Calculated properties

Compound	Symmetry	System	Functional	Remark	Result
bare Ru(0001) surface	-	band of the antisymmetric Si-C stretch of CH3 bonded to Ru and Si (one mode per cell) at the reacting site before the step SiMe3* → SiMe2* + Me* (earlier: SiMe3(NMe2) dissociates at its bond to NMe2), cell area 1.0 nm²	PBEsol	-	mean length of the stretching bonds 1.933 Å
4H-silicon carbide	P63mc	beryllium dopant on a carbon site, 4H polytype, charge -1, spin 1/2, on the quasi-cubic site of C, about Cs symmetry, nucleus: Be with 4 Si at 1.97 to 2.02 Å, part of the defect and with the most spin	HSE06	-	net p spin on the atom (in its PAW sphere) 0.163 electrons
amorphous In-Ga-O with In:Ga = 1:5	-	O atom (bonded to 1 In and 2 Ga at 1.86 to 2.08 Å), sample 6, generated by quenching, no defect introduced	r²SCAN	such values missed their lab check; a learned potential made the glass	quadrupole coupling C_Q of ¹⁷O 5.10 MHz; field-gradient asymmetry η 0.57
hydroxylated wurtzite ZnO(10-10) with 3.0 terminal OH, 3.0 bridging OH and 3.0 H2O per nm²	-	C atom (in C2H3O2; bonded to 2 O and C) of reacted acetic acid (split into C2H3O2 (on Zn) and H (on O)), adsorbed at a surface density of 0.75 × 10¹⁴ per cm²	PBEsol ΔSCF on r2SCAN+rVV10 geometries	not checked against measurements; other products may be lower; less sure, as electrons probably drifted into a level that the hole pulls down	core-level C 1s binding-energy shift (relative to C bonded to 2 O and C in gaseous AcOH) -2.14 eV
gas-phase ligand-exchange reaction SiH3N(CH3)2 + SiCl(CH3)3 → SiH2ClN(CH3)2 + SiH(CH3)3	-	-	transition-state theory with Eckart tunneling on PBE0-D3(BJ)//ωB97X-D3(BJ)	not checked against measurements	log10 of the rate constant in cm³ molecule⁻¹ s⁻¹ (100 °C, high-pressure limit) -36.3; log10 of the rate constant in cm³ molecule⁻¹ s⁻¹ (200 °C, high-pressure limit) -31.9; log10 of the rate constant in cm³ molecule⁻¹ s⁻¹ (300 °C, high-pressure limit) -29.0; log10 of the rate constant in cm³ molecule⁻¹ s⁻¹ (400 °C, high-pressure limit) -26.9
aqueous oxidation of the Si-Si bond of SiF3-SiH2CH3 (a cluster model of carbon-doped silicon) by HO2⁻	-	reactants plus 3 explicit H2O, etchant conc. 1 M, multistep oxidative route	PBE0-D3(BJ)/SMD//B3LYP-D4	this method missed its lab check; no saddle was found, so a constrained structure stands in for it	Gibbs energy of the first transition state relative to the separated reactants (Si-O forms, 25 °C) 24.7 kJ/mol
hexagonal niobium disilicide (NbSi2)	P6222	osmium dopant on a niobium site	RPBE on r2SCAN geometries	not checked against measurements	solution energy (against bulk Os and bulk Nb) 1.24 eV
boron at the coincidence-lattice interface of molybdenum (110) with the (0001) face of β-phase Si3N4	-	1 solute per 1.05 nm², 15:2 surface unit cell match, twist angle 19.5°, Si3N4 strain 3.6% and 1.5%	RPBE	the same calculation in r2SCAN missed its lab check; an idealized interface, with no sites tried inside the Si3N4; the fracture surfaces are metastable; the parted face has a broken bond, near which the guest sits; includes a transfer of charge that parted faces wouldn't have	Rice-Wang change in the work of separation per solute atom (negative if embrittling) (solute on the Si3N4 fracture surface) -1.23 eV